DFT results

Crystal & Space group & Functional & net magnetic moment μ [Bohr magnetons per atom] \\
\hline
Hf$_2$Ti$_4$AuC$_4$Cl$_3$ & C2/m & PBEsol & 0.0 \\